tetragonal Al$_3$Au$_4$Sr$_2$Ge (P$\bar{4}$m2) by DFT (r2SCAN) → resistivity times mean free path along worst axis 100 ×10⁻¹⁶ Ω m²
monoclinic GaTlI$_4$ (P2$_1$/c) by r2SCAN+rVV10 → field gradient Vzz (Tl) -3.14 ×10²¹ V/m², field gradient's asymmetry (Tl) 0.74, field gradient Vzz (Ga) -0.74 ×10²¹ V/m², field gradient's asymmetry (Ga) 0.75, quadrupole coupling size (Ga) 3.05 MHz, highest NQR line (Ga) 1.66 MHz
tetragonal HgRb$_2$SeBr$_6$ (I4/mmm) by r2SCAN+rVV10 → distance to the next valence band 0.87 eV
orthorhombic CoSrO$_3$ (Cmc2$_1$) by r2SCAN+U → bulk modulus 128 GPa
rhombohedral ordered ScMg$_{0.25}$Zn$_{0.75}$ (R$\bar{3}$m) by DFT (r2SCAN) → calculated band gap 0.00 eV
MgMnGe (P4/nmm) by DFT (r2SCAN) → plasma frequency 1.87 eV, rms Fermi velocity 2.85 ×10⁵ m/s, resistivity times mean free path 42.4 ×10⁻¹⁶ Ω m², lowest plasma frequency 1.73 eV, highest plasma frequency 1.94 eV, resistivity times mean free path along best axis 42.2 ×10⁻¹⁶ Ω m²
GdY3O6 (C2) by DFT (r2SCAN) → mean Bader charge (Gd) 2.12 e, mean Bader charge (Y) 2.21 e, mean Bader charge (O) -1.46 e
monoclinic In$_3$Ca$_4$Ge$_4$ (C2/m) by DFT (r2SCAN) → electrons per atom (filled shells, In 5s) 1.3, band centre from the Fermi level (filled shells, In 5s) -5.84 eV, electrons per atom (filled shells, In 5p) 2.2, band centre from the Fermi level (filled shells, In 5p) -3.66 eV, electrons per atom (filled shells, Ge 4s) 1.5, band centre from the Fermi level (filled shells, Ge 4s) -8.57 eV
monoclinic ZnNaKS$_2$ (C2/c) by r2SCAN+rVV10 → distance to the next valence band 0.02 eV
monoclinic GaCuGe$_{13}$Si$_{17}$ (Pm) by DFT (r2SCAN) → plasma frequency 1.46 eV, rms Fermi velocity 4.11 ×10⁵ m/s, resistivity times mean free path 108 ×10⁻¹⁶ Ω m², lowest plasma frequency 0.24 eV, highest plasma frequency 2.36 eV, resistivity times mean free path along best axis 43.2 ×10⁻¹⁶ Ω m²
post-perovskite RuCaO$_3$ by DFT (r2SCAN) → largest spin moment within a sphere 1.05 μB, best other order less best altermagnet -19 meV per magnetic atom
AuSn (Fddd) by DFT (r2SCAN) → width of hyperbolic range 0.00 eV, mean interband ε2 from 800 to 2500 nm 45
tetragonal Ga$_2$AuRh$_3$ (P4/mmm) by DFT (r2SCAN) → wavelength (dip in reflectance) 620 nm, reflectance (dip in reflectance) 53 %
orthorhombic ZrEuS$_3$ (Pnma) by DFT (r2SCAN) → electrons per atom (filled shells, Eu 5d) 1.4, electrons per atom (filled shells, Eu 4f) 6.8, band centre from the valence band top (filled shells, Eu 4f) -0.13 eV, electrons per atom (filled shells, Zr 4d) 2.6, electrons per atom (filled shells, S 3p) 4.7, band centre from the valence band top (filled shells, S 3p) -3.63 eV
tetragonal AlNiLiF$_6$ (P4$_2$nm) by r2SCAN+U → volume 10.1 Å³/atom
CoPt3 (P-6m2) by DFT (r2SCAN) → formation energy -0.06 eV/atom
rhombohedral LiGe$_3$SbTe$_5$ (R3m), Mössbauer signal from 121Sb nuclei by r2SCAN+rVV10 → isomer shift against InSb (Sb) -6.60 mm/s, quadrupole coupling (Sb) -1.43 mm/s, field gradient Vzz (Sb) 3.25 ×10²¹ V/m², field gradient's asymmetry (Sb) 0.00
tetragonal Zn$_4$Ag$_3$MgSr$_2$ (P$\bar{4}$m2) by DFT (r2SCAN) → mean Bader basin volume (Sr) 20.1 Å³, mean Bader basin volume (Mg) 8.9 Å³, mean Bader basin volume (Ag) 27.1 Å³, mean Bader basin volume (Zn) 22.5 Å³
tetragonal PrNaO$_2$ (I4$_1$/amd) by hybrid DFT (HSE06) (remark: 4f levels left out) → calculated least direct gap 4.78 eV
rhombohedral AlZn$_2$Ag$_4$Ca (R$\bar{3}$m) by DFT (r2SCAN) → calculated band gap 0.00 eV
monoclinic PuTl$_2$Rb$_3$O$_6$ (C2/m) by DFT (r2SCAN) → hole mass (along b) 1.8 m_e, hole mass (along a) 1.8 m_e, hole mass (normal to the ab plane) 7.2 m_e
monoclinic RhBa$_6$Se$_2$I$_3$ (C2/m) by r2SCAN+rVV10 → electrons per atom (filled shells, Ba 5p) 6.0, band centre from the Fermi level (filled shells, Ba 5p) -14.76 eV, electrons per atom (filled shells, Rh 4d) 9.0, band centre from the Fermi level (filled shells, Rh 4d) -2.19 eV, electrons per atom (filled shells, Se 4p) 5.4, band centre from the Fermi level (filled shells, Se 4p) -3.83 eV
hexagonal MoW$_3$Te$_2$Se$_6$ (P$\bar{6}$m2) by r2SCAN+rVV10 → shear modulus 36.0 GPa, Young's modulus 86.7 GPa, Poisson ratio 0.20, density 8.73 g/cm³, hydrostatic bulk modulus 38.0 GPa, universal anisotropy index 3.8
YZr2Co2 (I4/mmm) by DFT (r2SCAN) → interband ε2 (0.5 eV) 44, interband ε2 (0.75 eV) 34, interband ε2 (1 eV) 28, interband ε2 (1.25 eV) 25, interband ε2 (1.5 eV) 22, interband ε2 (2 eV) 22